Benchmark for Be5Fe (F-43m)

### Lattice constant a
| source | value | notes |
|---|---|---|
| GGA-PBEsol | 5.79 Å | calculated |
| expt. | 5.884 Å | UNi5 type |